Within r2SCAN meta-GGA, Ba₂AlNbO₆ (space group Fm-3m, No. 225) (temperature: 300) is found to have a phonon thermal conductivity κph in the direction where it is highest, from the Boltzmann equation with r2SCAN at 300 K of 9.03 W/m·K, a directionally averaged lattice thermal conductivity κl at 300 K for a monoisotopic composition (Peierls–Boltzmann equation, r2SCAN) of 9.07 W/m·K, a four-phonon contribution to the total scattering rate of heat-carrying phonons at 300 K (BTE, r2SCAN) of 4.4 %, a phonon mean free path at 50% cumulative lattice thermal conductivity at 300 K (BTE, r2SCAN) of 48.7 nm, a lattice contribution to the thermal conductivity along a at 300 K (Boltzmann transport, r2SCAN functional) of 9.03 W/m·K and a component of the lattice thermal conductivity tensor along b at 300 K (DFT-r2SCAN, BTE) of 9.03 W/m·K.

InGe₂SbTe₆ (space group R3, No. 146) (temperature: 300) was studied in r²SCAN+rVV10, where its phonon thermal conductivity κph in the direction where it is highest, from the Boltzmann equation with r2SCAN at 300 K equals 2.02 W/m·K, its directionally averaged lattice thermal conductivity κl at 300 K for a monoisotopic composition (Peierls–Boltzmann equation, r2SCAN) equals 1.60 W/m·K, its four-phonon contribution to the total scattering rate of heat-carrying phonons at 300 K (BTE, r2SCAN) equals 6.0 %, its phonon mean free path at 50% cumulative lattice thermal conductivity at 300 K (BTE, r2SCAN) equals 42.5 nm, its lattice contribution to the thermal conductivity along a at 300 K (Boltzmann transport, r2SCAN functional) equals 2.02 W/m·K and its component of the lattice thermal conductivity tensor along b at 300 K (DFT-r2SCAN, BTE) equals 2.02 W/m·K.

Within r2SCAN meta-GGA, GaO (space group Imm2, No. 44) (temperature: 300) is found to have a phonon thermal conductivity κph in the direction where it is highest, from the Boltzmann equation with r2SCAN at 300 K of 42.65 W/m·K, a directionally averaged lattice thermal conductivity κl at 300 K for a monoisotopic composition (Peierls–Boltzmann equation, r2SCAN) of 32.83 W/m·K, a four-phonon contribution to the total scattering rate of heat-carrying phonons at 300 K (BTE, r2SCAN) of 11.0 %, a phonon mean free path at 50% cumulative lattice thermal conductivity at 300 K (BTE, r2SCAN) of 75.0 nm, a lattice contribution to the thermal conductivity along a at 300 K (Boltzmann transport, r2SCAN functional) of 42.65 W/m·K and a component of the lattice thermal conductivity tensor along b at 300 K (DFT-r2SCAN, BTE) of 22.35 W/m·K.

Within r²SCAN+rVV10, PbSn3Se4 (space group Pm) (temperature: 300) is found to have a phonon thermal conductivity κph in the direction where it is highest, from the Boltzmann equation with r2SCAN at 300 K of 1.93 W/m·K, a directionally averaged lattice thermal conductivity κl at 300 K for a monoisotopic composition (Peierls–Boltzmann equation, r2SCAN) of 1.23 W/m·K, a four-phonon contribution to the total scattering rate of heat-carrying phonons at 300 K (BTE, r2SCAN) of 12.1 %, a phonon mean free path at 50% cumulative lattice thermal conductivity at 300 K (BTE, r2SCAN) of 10.6 nm, a lattice contribution to the thermal conductivity along a at 300 K (Boltzmann transport, r2SCAN functional) of 0.61 W/m·K and a component of the lattice thermal conductivity tensor along b at 300 K (DFT-r2SCAN, BTE) of 1.93 W/m·K.

phenakite-type Be₂GeO₄ (temperature: 300) was studied in r2SCAN meta-GGA, where its phonon thermal conductivity κph in the direction where it is highest, from the Boltzmann equation with r2SCAN at 300 K equals 41.08 W/m·K, its directionally averaged lattice thermal conductivity κl at 300 K for a monoisotopic composition (Peierls–Boltzmann equation, r2SCAN) equals 33.11 W/m·K, its four-phonon contribution to the total scattering rate of heat-carrying phonons at 300 K (BTE, r2SCAN) equals 2.5 %, its phonon mean free path at 50% cumulative lattice thermal conductivity at 300 K (BTE, r2SCAN) equals 235.9 nm, its lattice contribution to the thermal conductivity along a at 300 K (Boltzmann transport, r2SCAN functional) equals 26.68 W/m·K and its component of the lattice thermal conductivity tensor along b at 300 K (DFT-r2SCAN, BTE) equals 26.68 W/m·K.

Within r²SCAN+rVV10, Sc₂OSe₂ (space group C2/m, No. 12) (temperature: 300) is found to have a phonon thermal conductivity κph in the direction where it is highest, from the Boltzmann equation with r2SCAN at 300 K of 3.69 W/m·K, a directionally averaged lattice thermal conductivity κl at 300 K for a monoisotopic composition (Peierls–Boltzmann equation, r2SCAN) of 3.38 W/m·K, a four-phonon contribution to the total scattering rate of heat-carrying phonons at 300 K (BTE, r2SCAN) of 3.2 %, a phonon mean free path at 50% cumulative lattice thermal conductivity at 300 K (BTE, r2SCAN) of 44.3 nm, a lattice contribution to the thermal conductivity along a at 300 K (Boltzmann transport, r2SCAN functional) of 3.13 W/m·K and a component of the lattice thermal conductivity tensor along b at 300 K (DFT-r2SCAN, BTE) of 3.69 W/m·K.

Hf2(CN2)N2 (space group P-3m1) (temperature: 300) was studied in r2SCAN meta-GGA, where its phonon thermal conductivity κph in the direction where it is highest, from the Boltzmann equation with r2SCAN at 300 K equals 3.45 W/m·K, its directionally averaged lattice thermal conductivity κl at 300 K for a monoisotopic composition (Peierls–Boltzmann equation, r2SCAN) equals 3.31 W/m·K, its four-phonon contribution to the total scattering rate of heat-carrying phonons at 300 K (BTE, r2SCAN) equals 21.5 %, its phonon mean free path at 50% cumulative lattice thermal conductivity at 300 K (BTE, r2SCAN) equals 6.9 nm, its lattice contribution to the thermal conductivity along a at 300 K (Boltzmann transport, r2SCAN functional) equals 3.45 W/m·K and its component of the lattice thermal conductivity tensor along b at 300 K (DFT-r2SCAN, BTE) equals 3.45 W/m·K.

NaCl-type LaP (temperature: 300) was studied in r2SCAN meta-GGA, where its phonon thermal conductivity κph in the direction where it is highest, from the Boltzmann equation with r2SCAN at 300 K equals 13.27 W/m·K, its directionally averaged lattice thermal conductivity κl at 300 K for a monoisotopic composition (Peierls–Boltzmann equation, r2SCAN) equals 13.27 W/m·K, its four-phonon contribution to the total scattering rate of heat-carrying phonons at 300 K (BTE, r2SCAN) equals 8.0 %, its phonon mean free path at 50% cumulative lattice thermal conductivity at 300 K (BTE, r2SCAN) equals 75.4 nm, its lattice contribution to the thermal conductivity along a at 300 K (Boltzmann transport, r2SCAN functional) equals 13.27 W/m·K and its component of the lattice thermal conductivity tensor along b at 300 K (DFT-r2SCAN, BTE) equals 13.27 W/m·K.

Be2SnGeP4 (space group I-4) was studied in r2SCAN meta-GGA, where its phonon thermal conductivity κph in the direction where it is highest, from the Boltzmann equation with r2SCAN at 300 K equals 41.44 W/m·K.

Within r²SCAN+rVV10, Ag₃CuSi₂Te₆ (space group P1, No. 1) (temperature: 300) is found to have a phonon thermal conductivity κph in the direction where it is highest, from the Boltzmann equation with r2SCAN at 300 K of 0.59 W/m·K, a directionally averaged lattice thermal conductivity κl at 300 K for a monoisotopic composition (Peierls–Boltzmann equation, r2SCAN) of 0.54 W/m·K, a four-phonon contribution to the total scattering rate of heat-carrying phonons at 300 K (BTE, r2SCAN) of 27.5 %, a phonon mean free path at 50% cumulative lattice thermal conductivity at 300 K (BTE, r2SCAN) of 16.6 nm, a lattice contribution to the thermal conductivity along a at 300 K (Boltzmann transport, r2SCAN functional) of 0.52 W/m·K and a component of the lattice thermal conductivity tensor along b at 300 K (DFT-r2SCAN, BTE) of 0.54 W/m·K.

Li₂HgGeTe₄ (space group I-42m, No. 121) (temperature: 300) was studied in r2SCAN meta-GGA, where its phonon thermal conductivity κph in the direction where it is highest, from the Boltzmann equation with r2SCAN at 300 K equals 1.64 W/m·K, its directionally averaged lattice thermal conductivity κl at 300 K for a monoisotopic composition (Peierls–Boltzmann equation, r2SCAN) equals 1.47 W/m·K, its four-phonon contribution to the total scattering rate of heat-carrying phonons at 300 K (BTE, r2SCAN) equals 23.4 %, its phonon mean free path at 50% cumulative lattice thermal conductivity at 300 K (BTE, r2SCAN) equals 48.0 nm, its lattice contribution to the thermal conductivity along a at 300 K (Boltzmann transport, r2SCAN functional) equals 1.64 W/m·K and its component of the lattice thermal conductivity tensor along b at 300 K (DFT-r2SCAN, BTE) equals 1.64 W/m·K.

wadsleyite (Mg₂SiO₄) (space group Imma, No. 74) was studied in r2SCAN meta-GGA, where its phonon thermal conductivity κph in the direction where it is highest, from the Boltzmann equation with r2SCAN at 300 K equals 24.45 W/m·K.

Mg₃Ta₆O₁₁ (space group P-3m1, No. 164) (temperature: 300) was studied in r2SCAN meta-GGA, where its phonon thermal conductivity κph in the direction where it is highest, from the Boltzmann equation with r2SCAN at 300 K equals 18.60 W/m·K, its directionally averaged lattice thermal conductivity κl at 300 K for a monoisotopic composition (Peierls–Boltzmann equation, r2SCAN) equals 17.13 W/m·K, its four-phonon contribution to the total scattering rate of heat-carrying phonons at 300 K (BTE, r2SCAN) equals 1.5 %, its phonon mean free path at 50% cumulative lattice thermal conductivity at 300 K (BTE, r2SCAN) equals 137.4 nm, its lattice contribution to the thermal conductivity along a at 300 K (Boltzmann transport, r2SCAN functional) equals 18.60 W/m·K and its component of the lattice thermal conductivity tensor along b at 300 K (DFT-r2SCAN, BTE) equals 18.60 W/m·K.

PtHfO₄ (space group Imma, No. 74) (temperature: 300) was studied in r2SCAN meta-GGA, where its phonon thermal conductivity κph in the direction where it is highest, from the Boltzmann equation with r2SCAN at 300 K equals 34.60 W/m·K, its directionally averaged lattice thermal conductivity κl at 300 K for a monoisotopic composition (Peierls–Boltzmann equation, r2SCAN) equals 22.58 W/m·K, its four-phonon contribution to the total scattering rate of heat-carrying phonons at 300 K (BTE, r2SCAN) equals 4.3 %, its phonon mean free path at 50% cumulative lattice thermal conductivity at 300 K (BTE, r2SCAN) equals 40.7 nm, its lattice contribution to the thermal conductivity along a at 300 K (Boltzmann transport, r2SCAN functional) equals 17.41 W/m·K and its component of the lattice thermal conductivity tensor along b at 300 K (DFT-r2SCAN, BTE) equals 34.60 W/m·K.

Within r2SCAN meta-GGA, LiAgIn2Te4 (space group P2221) is found to have a phonon thermal conductivity κph in the direction where it is highest, from the Boltzmann equation with r2SCAN at 300 K of 2.27 W/m·K.

Within r²SCAN+rVV10, GaPO4 (space group I-4) (temperature: 300) is found to have a phonon thermal conductivity κph in the direction where it is highest, from the Boltzmann equation with r2SCAN at 300 K of 6.84 W/m·K, a directionally averaged lattice thermal conductivity κl at 300 K for a monoisotopic composition (Peierls–Boltzmann equation, r2SCAN) of 6.32 W/m·K, a four-phonon contribution to the total scattering rate of heat-carrying phonons at 300 K (BTE, r2SCAN) of 50.8 %, a phonon mean free path at 50% cumulative lattice thermal conductivity at 300 K (BTE, r2SCAN) of 19.4 nm, a lattice contribution to the thermal conductivity along a at 300 K (Boltzmann transport, r2SCAN functional) of 6.84 W/m·K and a component of the lattice thermal conductivity tensor along b at 300 K (DFT-r2SCAN, BTE) of 6.84 W/m·K.

GaSe₃ (space group P-1, No. 2) (temperature: 300) was studied in r²SCAN+rVV10, where its phonon thermal conductivity κph in the direction where it is highest, from the Boltzmann equation with r2SCAN at 300 K equals 1.53 W/m·K, its directionally averaged lattice thermal conductivity κl at 300 K for a monoisotopic composition (Peierls–Boltzmann equation, r2SCAN) equals 0.99 W/m·K, its four-phonon contribution to the total scattering rate of heat-carrying phonons at 300 K (BTE, r2SCAN) equals 12.7 %, its phonon mean free path at 50% cumulative lattice thermal conductivity at 300 K (BTE, r2SCAN) equals 13.5 nm, its lattice contribution to the thermal conductivity along a at 300 K (Boltzmann transport, r2SCAN functional) equals 1.23 W/m·K and its component of the lattice thermal conductivity tensor along b at 300 K (DFT-r2SCAN, BTE) equals 1.20 W/m·K.

Within r2SCAN meta-GGA, Ru2ZrGe (space group Fm-3m) (temperature: 300) is found to have a phonon thermal conductivity κph in the direction where it is highest, from the Boltzmann equation with r2SCAN at 300 K of 18.56 W/m·K, a directionally averaged lattice thermal conductivity κl at 300 K for a monoisotopic composition (Peierls–Boltzmann equation, r2SCAN) of 23.17 W/m·K, a four-phonon contribution to the total scattering rate of heat-carrying phonons at 300 K (BTE, r2SCAN) of 11.7 %, a phonon mean free path at 50% cumulative lattice thermal conductivity at 300 K (BTE, r2SCAN) of 24.1 nm, a lattice contribution to the thermal conductivity along a at 300 K (Boltzmann transport, r2SCAN functional) of 18.56 W/m·K and a component of the lattice thermal conductivity tensor along b at 300 K (DFT-r2SCAN, BTE) of 18.56 W/m·K.

Within r²SCAN+rVV10, orthorhombic SiS2 (space group Ibam) is found to have a phonon thermal conductivity κph in the direction where it is highest, from the Boltzmann equation with r2SCAN at 300 K of 35.25 W/m·K.

Within r2SCAN meta-GGA, ordered NaInBiSb₂.₅As₀.₅ (space group Pmn2₁, No. 31) is found to have a phonon thermal conductivity κph in the direction where it is highest, from the Boltzmann equation with r2SCAN at 300 K of 1.44 W/m·K.

Within r²SCAN+rVV10, GeSbSe (space group C2/m, No. 12) is found to have a phonon thermal conductivity κph in the direction where it is highest, from the Boltzmann equation with r2SCAN at 300 K of 5.80 W/m·K.

Within r2SCAN meta-GGA, MgZn₂O₃ (space group Imm2, No. 44) (temperature: 300) is found to have a phonon thermal conductivity κph in the direction where it is highest, from the Boltzmann equation with r2SCAN at 300 K of 40.83 W/m·K, a directionally averaged lattice thermal conductivity κl at 300 K for a monoisotopic composition (Peierls–Boltzmann equation, r2SCAN) of 37.21 W/m·K, a four-phonon contribution to the total scattering rate of heat-carrying phonons at 300 K (BTE, r2SCAN) of 7.0 %, a phonon mean free path at 50% cumulative lattice thermal conductivity at 300 K (BTE, r2SCAN) of 122.6 nm, a lattice contribution to the thermal conductivity along a at 300 K (Boltzmann transport, r2SCAN functional) of 40.83 W/m·K and a component of the lattice thermal conductivity tensor along b at 300 K (DFT-r2SCAN, BTE) of 29.74 W/m·K.

Li2MgTa2Nb2O8 (space group P2/m) (temperature: 300, grain: 20) was studied in r2SCAN meta-GGA, where its phonon thermal conductivity κph in the direction where it is highest, from the Boltzmann equation with r2SCAN at 300 K equals 26.87 W/m·K, its directionally averaged lattice thermal conductivity κl at 300 K for a monoisotopic composition (Peierls–Boltzmann equation, r2SCAN) equals 16.83 W/m·K, its four-phonon contribution to the total scattering rate of heat-carrying phonons at 300 K (BTE, r2SCAN) equals 7.4 %, its phonon mean free path at 50% cumulative lattice thermal conductivity at 300 K (BTE, r2SCAN) equals 36.1 nm, its lattice contribution to the thermal conductivity along a at 300 K (Boltzmann transport, r2SCAN functional) equals 18.03 W/m·K and its component of the lattice thermal conductivity tensor along b at 300 K (DFT-r2SCAN, BTE) equals 26.87 W/m·K.

ZnBe₂Se₃ (space group Imm2, No. 44) (temperature: 300, grain: 20) was studied in r²SCAN+rVV10, where its phonon thermal conductivity κph in the direction where it is highest, from the Boltzmann equation with r2SCAN at 300 K equals 29.99 W/m·K, its directionally averaged lattice thermal conductivity κl at 300 K for a monoisotopic composition (Peierls–Boltzmann equation, r2SCAN) equals 27.60 W/m·K, its four-phonon contribution to the total scattering rate of heat-carrying phonons at 300 K (BTE, r2SCAN) equals 6.6 %, its phonon mean free path at 50% cumulative lattice thermal conductivity at 300 K (BTE, r2SCAN) equals 173.8 nm, its lattice contribution to the thermal conductivity along a at 300 K (Boltzmann transport, r2SCAN functional) equals 29.99 W/m·K and its component of the lattice thermal conductivity tensor along b at 300 K (DFT-r2SCAN, BTE) equals 21.04 W/m·K.

ZnGeAs₂ (space group Pna2₁, No. 33) was studied in r2SCAN meta-GGA, where its phonon thermal conductivity κph in the direction where it is highest, from the Boltzmann equation with r2SCAN at 300 K equals 16.94 W/m·K.

sapphire (Al₂O₃) was studied in r2SCAN meta-GGA, where its phonon thermal conductivity κph in the direction where it is highest, from the Boltzmann equation with r2SCAN at 300 K equals 38.24 W/m·K.

Within r2SCAN meta-GGA, Y₃TaO₇ (space group C222₁, No. 20) is found to have a phonon thermal conductivity κph in the direction where it is highest, from the Boltzmann equation with r2SCAN at 300 K of 3.16 W/m·K and a ratio of lattice thermal conductivity to coefficient of linear thermal expansion at 300 K (r2SCAN) of 0.60 MW/m.

Within r2SCAN meta-GGA, LaAgO₂ (space group R-3m, No. 166) is found to have a phonon thermal conductivity κph in the direction where it is highest, from the Boltzmann equation with r2SCAN at 300 K of 9.34 W/m·K.

Within r2SCAN meta-GGA, AuInSnTe4 (space group I-4) (temperature: 300) is found to have a phonon thermal conductivity κph in the direction where it is highest, from the Boltzmann equation with r2SCAN at 300 K of 0.86 W/m·K, a directionally averaged lattice thermal conductivity κl at 300 K for a monoisotopic composition (Peierls–Boltzmann equation, r2SCAN) of 0.81 W/m·K, a four-phonon contribution to the total scattering rate of heat-carrying phonons at 300 K (BTE, r2SCAN) of 19.8 %, a phonon mean free path at 50% cumulative lattice thermal conductivity at 300 K (BTE, r2SCAN) of 45.1 nm, a lattice contribution to the thermal conductivity along a at 300 K (Boltzmann transport, r2SCAN functional) of 0.86 W/m·K and a component of the lattice thermal conductivity tensor along b at 300 K (DFT-r2SCAN, BTE) of 0.86 W/m·K.

Within r2SCAN meta-GGA, Ba₆ThO₈ (space group Fm-3m, No. 225) (temperature: 300) is found to have a phonon thermal conductivity κph in the direction where it is highest, from the Boltzmann equation with r2SCAN at 300 K of 1.61 W/m·K, a directionally averaged lattice thermal conductivity κl at 300 K for a monoisotopic composition (Peierls–Boltzmann equation, r2SCAN) of 1.61 W/m·K, a four-phonon contribution to the total scattering rate of heat-carrying phonons at 300 K (BTE, r2SCAN) of 15.5 %, a phonon mean free path at 50% cumulative lattice thermal conductivity at 300 K (BTE, r2SCAN) of 5.7 nm, a lattice contribution to the thermal conductivity along a at 300 K (Boltzmann transport, r2SCAN functional) of 1.61 W/m·K and a component of the lattice thermal conductivity tensor along b at 300 K (DFT-r2SCAN, BTE) of 1.61 W/m·K.

BaCdPF (space group P4/nmm) (temperature: 300) was studied in r2SCAN meta-GGA, where its phonon thermal conductivity κph in the direction where it is highest, from the Boltzmann equation with r2SCAN at 300 K equals 5.00 W/m·K, its directionally averaged lattice thermal conductivity κl at 300 K for a monoisotopic composition (Peierls–Boltzmann equation, r2SCAN) equals 4.33 W/m·K, its four-phonon contribution to the total scattering rate of heat-carrying phonons at 300 K (BTE, r2SCAN) equals 9.8 %, its phonon mean free path at 50% cumulative lattice thermal conductivity at 300 K (BTE, r2SCAN) equals 31.6 nm, its lattice contribution to the thermal conductivity along a at 300 K (Boltzmann transport, r2SCAN functional) equals 5.00 W/m·K and its component of the lattice thermal conductivity tensor along b at 300 K (DFT-r2SCAN, BTE) equals 5.00 W/m·K.

Li₂Ga₃N₃H₂ (space group R3m, No. 160) (temperature: 300) was studied in r2SCAN meta-GGA, where its phonon thermal conductivity κph in the direction where it is highest, from the Boltzmann equation with r2SCAN at 300 K equals 12.11 W/m·K, its directionally averaged lattice thermal conductivity κl at 300 K for a monoisotopic composition (Peierls–Boltzmann equation, r2SCAN) equals 8.83 W/m·K, its four-phonon contribution to the total scattering rate of heat-carrying phonons at 300 K (BTE, r2SCAN) equals 17.2 %, its phonon mean free path at 50% cumulative lattice thermal conductivity at 300 K (BTE, r2SCAN) equals 29.7 nm, its lattice contribution to the thermal conductivity along a at 300 K (Boltzmann transport, r2SCAN functional) equals 12.11 W/m·K and its component of the lattice thermal conductivity tensor along b at 300 K (DFT-r2SCAN, BTE) equals 12.11 W/m·K.